Calculated properties

Ca2CuS3 [Immm] by PBEsol+DMFT -> highest long-lived on-site d-electron moment in the paramagnetic (PM) phase 0.019 Bohr magnetons, maximum short-time (τ = 0) d-shell moment 0.485 Bohr magnetons, quasiparticle mass renormalization 1.015